Calculated properties

[PET-OMat-S (machine-learned potential)] rhombohedral LiSbTe2 (R-3m): GH = 17.91 GPa, isotropic Young's modulus in the Voigt–Reuss–Hill (VRH) scheme = 45.56 GPa, second-order elastic constant C11 = 65.12 GPa, second-order elastic constant C12 = 21.87 GPa, second-order elastic constant C13 = 20.94 GPa, second-order elastic constant C33 = 46.09 GPa
[PET-MAD-S 1.6 (machine-learned potential)] rhombohedral Sc2Zr3Zn2 (R3m): GH = 37.38 GPa, isotropic Young's modulus in the Voigt–Reuss–Hill (VRH) scheme = 95.83 GPa, second-order elastic constant C11 = 142.2 GPa, second-order elastic constant C12 = 51.52 GPa, second-order elastic constant C13 = 29.87 GPa, second-order elastic constant C33 = 152.4 GPa
[PET-OMAD-S (machine-learned potential)] tetragonal W2IrRh (P4/mmm): GH = 160.3 GPa, isotropic Young's modulus in the Voigt–Reuss–Hill (VRH) scheme = 408.3 GPa, second-order elastic constant C11 = 604.5 GPa, second-order elastic constant C12 = 98.47 GPa, second-order elastic constant C13 = 196.2 GPa, second-order elastic constant C33 = 518.7 GPa
[PET-MAD-S 1.6 (machine-learned potential)] PtSnS (Pca21): GH = 67.48 GPa, isotropic Young's modulus in the Voigt–Reuss–Hill (VRH) scheme = 169.4 GPa, maximum zone-centre phonon frequency ω_max of the modelled cell = 321.5 cm⁻¹, ν (Hill average) = 0.255, vL (polycrystal) = 4.580 km/s, aggregate shear-wave velocity VS = 2.625 km/s
[PET-OMat-S (machine-learned potential)] rhombohedral Mg2Pb3 (R-3m): GH = 7.60 GPa, isotropic Young's modulus in the Voigt–Reuss–Hill (VRH) scheme = 21.37 GPa, second-order elastic constant C11 = 55.60 GPa, second-order elastic constant C12 = 42.12 GPa, second-order elastic constant C13 = 22.09 GPa, second-order elastic constant C33 = 57.66 GPa
[PBEsol] rhombohedral RbInO2 (R3m): GH = 41.67 GPa, isotropic Young's modulus in the Voigt–Reuss–Hill (VRH) scheme = 108.7 GPa, second-order elastic constant C11 = 176.2 GPa, second-order elastic constant C12 = 71.49 GPa, second-order elastic constant C13 = 37.89 GPa
[PET-OMat-S+D3(BJ) (machine-learned potential)] triclinic W2Mo2SeS7 (P1): GH = 36.02 GPa, isotropic Young's modulus in the Voigt–Reuss–Hill (VRH) scheme = 89.32 GPa, maximum zone-centre phonon frequency ω_max of the modelled cell = 438.7 cm⁻¹, mixing energy relative to WMoSe4 and WMoS4 in the Cm structure = 0.473 meV atom⁻¹, ν (Hill average) = 0.240
[PET-MAD-S 1.6 (machine-learned potential)] Si4GeSn3 (P2): GH = 34.91 GPa, isotropic Young's modulus in the Voigt–Reuss–Hill (VRH) scheme = 88.27 GPa, ν (Hill average) = 0.264, Vickers hardness HV from an empirical formula = 5.272 GPa, vL (polycrystal) = 4.979 km/s, aggregate shear-wave velocity VS = 2.819 km/s
[MACE-MPA-0+D3(BJ) (machine-learned potential)] Ti2Sn3S10 (P-3m1): GH = 27.47 GPa, isotropic Young's modulus in the Voigt–Reuss–Hill (VRH) scheme = 69.04 GPa, second-order elastic constant C11 = 140.6 GPa, second-order elastic constant C12 = 41.84 GPa, second-order elastic constant C13 = 16.29 GPa, second-order elastic constant C33 = 52.92 GPa
[r2SCAN] tetragonal Zr2Si2SeS (P4mm): GH = 73.18 GPa, isotropic Young's modulus in the Voigt–Reuss–Hill (VRH) scheme = 175.2 GPa, maximum zone-centre phonon frequency ω_max of the modelled cell = 397.9 cm⁻¹, ν (Hill average) = 0.197, vL (polycrystal) = 6.027 km/s, aggregate shear-wave velocity VS = 3.702 km/s
[MACE-MPA-0 (machine-learned potential)] rhombohedral InAsO3 (R3m): GH = 24.29 GPa, isotropic Young's modulus in the Voigt–Reuss–Hill (VRH) scheme = 66.00 GPa, second-order elastic constant C11 = 149.8 GPa, second-order elastic constant C12 = 91.32 GPa, second-order elastic constant C13 = 41.69 GPa, second-order elastic constant C33 = 93.80 GPa
[MACE-MPA-0+D3(BJ) (machine-learned potential)] V4I5Br3 (Cm) (remark: not the ground state): GH = 10.66 GPa, isotropic Young's modulus in the Voigt–Reuss–Hill (VRH) scheme = 26.65 GPa, maximum zone-centre phonon frequency ω_max of the modelled cell = 229.2 cm⁻¹, mixing energy relative to VI2 and VBr2 in the P-3m1 structure = 11.77 meV atom⁻¹, ν (Hill average) = 0.250
[PET-MAD-S 1.6 (machine-learned potential)] tetragonal Ru2CuZn (P4mm): GH = 81.02 GPa, isotropic Young's modulus in the Voigt–Reuss–Hill (VRH) scheme = 211.5 GPa, second-order elastic constant C11 = 326.8 GPa, second-order elastic constant C12 = 80.72 GPa, second-order elastic constant C13 = 161.9 GPa, second-order elastic constant C33 = 188.1 GPa
[MACE-MPA-0 (machine-learned potential)] orthorhombic LaYGaSi (Amm2): GH = 38.78 GPa, isotropic Young's modulus in the Voigt–Reuss–Hill (VRH) scheme = 96.38 GPa, ν (Hill average) = 0.243, vL (polycrystal) = 4.576 km/s, aggregate shear-wave velocity VS = 2.668 km/s, ΘD (elastic) = 302.1 K
[MACE-MPA-0 (machine-learned potential)] tetragonal Ti4Cr4CN3 (I4mm): GH = 143.7 GPa, isotropic Young's modulus in the Voigt–Reuss–Hill (VRH) scheme = 356.6 GPa, maximum zone-centre phonon frequency ω_max of the modelled cell = 567.2 cm⁻¹, mixing energy relative to TiCrN and TiCrC in the P4/nmm structure = 9.454 meV atom⁻¹, ν (Hill average) = 0.241, vL (polycrystal) = 8.413 km/s
[MACE-MPA-0 (machine-learned potential)] orthorhombic Al5N2As3 (Imm2) (remark: doubtful: it relaxed to a cell whose proportions differ from the given one's by over 8%): GH = 40.91 GPa, isotropic Young's modulus in the Voigt–Reuss–Hill (VRH) scheme = 107.8 GPa, ν (Hill average) = 0.318, vL (polycrystal) = 6.368 km/s, aggregate shear-wave velocity VS = 3.289 km/s, ΘD (elastic) = 426.1 K
[PET-OMAD-S (machine-learned potential)] In7P4Sb3 (R3m): GH = 22.91 GPa, isotropic Young's modulus in the Voigt–Reuss–Hill (VRH) scheme = 59.99 GPa, second-order elastic constant C11 = 85.31 GPa, second-order elastic constant C12 = 35.85 GPa, second-order elastic constant C13 = 33.44 GPa, second-order elastic constant C33 = 96.51 GPa
[r2SCAN] monoclinic Sr2YInAg2Se6 (Cm): GH = 24.63 GPa, isotropic Young's modulus in the Voigt–Reuss–Hill (VRH) scheme = 64.20 GPa, ν (Hill average) = 0.303, vL (polycrystal) = 3.899 km/s, aggregate shear-wave velocity VS = 2.071 km/s, ΘD (elastic) = 233.3 K
[PBEsol] rhombohedral AlIn3O6 (R3): GH = 76.80 GPa, isotropic Young's modulus in the Voigt–Reuss–Hill (VRH) scheme = 201.4 GPa, second-order elastic constant C11 = 319.2 GPa, second-order elastic constant C12 = 155.5 GPa, second-order elastic constant C13 = 110.6 GPa
[MACE-MPA-0 (machine-learned potential)] orthorhombic Cd7S3Te4 (Imm2): GH = 13.58 GPa, isotropic Young's modulus in the Voigt–Reuss–Hill (VRH) scheme = 36.47 GPa, ν (Hill average) = 0.343, vL (polycrystal) = 3.310 km/s, aggregate shear-wave velocity VS = 1.619 km/s, ΘD (elastic) = 170.7 K
[MACE-MPA-0 (machine-learned potential)] tetragonal Mg5Ni (P4/mmm): GH = 21.43 GPa, isotropic Young's modulus in the Voigt–Reuss–Hill (VRH) scheme = 55.53 GPa, second-order elastic constant C11 = 78.55 GPa, second-order elastic constant C12 = 25.20 GPa, second-order elastic constant C13 = 38.68 GPa, second-order elastic constant C33 = 49.79 GPa
[MACE-MPA-0 (machine-learned potential)] monoclinic AgAl2Se3I (Cm): GH = 14.07 GPa, isotropic Young's modulus in the Voigt–Reuss–Hill (VRH) scheme = 36.46 GPa, ν (Hill average) = 0.296, vL (polycrystal) = 3.338 km/s, aggregate shear-wave velocity VS = 1.798 km/s, ΘD (elastic) = 195.3 K
[PET-MAD-S 1.6+D3(BJ) (machine-learned potential)] tetragonal CuAgB2S4 (I-4): GH = 45.03 GPa, isotropic Young's modulus in the Voigt–Reuss–Hill (VRH) scheme = 119.3 GPa, maximum zone-centre phonon frequency ω_max of the modelled cell = 641.5 cm⁻¹, ν (Hill average) = 0.324, vL (polycrystal) = 6.224 km/s, aggregate shear-wave velocity VS = 3.174 km/s
[PBEsol] trigonal CaAgCl3 (P-31m): GH = 5.10 GPa, isotropic Young's modulus in the Voigt–Reuss–Hill (VRH) scheme = 14.09 GPa, second-order elastic constant C11 = 39.94 GPa, second-order elastic constant C12 = 23.66 GPa, second-order elastic constant C13 = 11.11 GPa
[Stillinger-Weber (force field)] Cd6S3Se2Te (R3m): GH = 32.22 GPa, isotropic Young's modulus in the Voigt–Reuss–Hill (VRH) scheme = 80.83 GPa, second-order elastic constant C11 = 98.40 GPa, second-order elastic constant C12 = 34.08 GPa, second-order elastic constant C13 = 30.74 GPa, second-order elastic constant C33 = 105.5 GPa
[PET-OMat-S (machine-learned potential)] monoclinic Al3PAsSb (Cm): GH = 37.08 GPa, isotropic Young's modulus in the Voigt–Reuss–Hill (VRH) scheme = 93.31 GPa, ν (Hill average) = 0.258, Vickers hardness HV from an empirical formula = 5.600 GPa, vL (polycrystal) = 5.720 km/s, aggregate shear-wave velocity VS = 3.266 km/s
[PET-OMat-S (machine-learned potential)] rhombohedral KRb2YI6 (R-3): GH = 3.41 GPa, isotropic Young's modulus in the Voigt–Reuss–Hill (VRH) scheme = 9.04 GPa, second-order elastic constant C11 = 14.43 GPa, second-order elastic constant C12 = 7.73 GPa, second-order elastic constant C13 = 6.01 GPa, second-order elastic constant C33 = 10.77 GPa
[EAM (force field)] monoclinic CoNi3Cu2 (P2/m): GH = 75.32 GPa, isotropic Young's modulus in the Voigt–Reuss–Hill (VRH) scheme = 195.6 GPa, ν (Hill average) = 0.298, vL (polycrystal) = 5.420 km/s, aggregate shear-wave velocity VS = 2.905 km/s, ΘD (elastic) = 431.3 K
[PET-MAD-S 1.6 (machine-learned potential)] Zr4Hf4SiGe3 (I4mm): GH = 43.43 GPa, isotropic Young's modulus in the Voigt–Reuss–Hill (VRH) scheme = 115.5 GPa, second-order elastic constant C11 = 198.6 GPa, second-order elastic constant C12 = 45.21 GPa, second-order elastic constant C13 = 75.16 GPa, second-order elastic constant C33 = 235.3 GPa
[PET-OMAD-S (machine-learned potential)] tetragonal Hf5NbAu2 (P-4m2): GH = 66.11 GPa, isotropic Young's modulus in the Voigt–Reuss–Hill (VRH) scheme = 170.7 GPa, maximum zone-centre phonon frequency ω_max of the modelled cell = 224.0 cm⁻¹, mixing energy relative to Nb3Au and Hf3Au in the Pm-3n structure = -6.652 meV atom⁻¹, ν (Hill average) = 0.291, vL (polycrystal) = 3.893 km/s
[PET-OMat-S (machine-learned potential)] tetragonal Sc4PtAg3 (P4/mmm): GH = 27.30 GPa, isotropic Young's modulus in the Voigt–Reuss–Hill (VRH) scheme = 74.10 GPa, second-order elastic constant C11 = 109.3 GPa, second-order elastic constant C12 = 78.69 GPa, second-order elastic constant C13 = 76.65 GPa, second-order elastic constant C33 = 98.67 GPa
[SevenNet-l3i5 (machine-learned potential)] Ba2MoZnN (P4/mmm): GH = 23.00 GPa, isotropic Young's modulus in the Voigt–Reuss–Hill (VRH) scheme = 60.64 GPa, second-order elastic constant C11 = 83.48 GPa, second-order elastic constant C12 = 21.46 GPa, second-order elastic constant C13 = 25.16 GPa, second-order elastic constant C33 = 246.3 GPa